compound	space group	method	net magnetic moment μ [μB per atom]
alpha-quartz GeO₂	P3₁21	r²SCAN+U+rVV10	0.00
CsBH4	F-43m	r²SCAN+rVV10	0.00
orthorhombic Au₂Gd₄O₉	Pbcn	r2SCAN	0.00
cubic Re₂MoW	Fm3̄m	LDA	0.00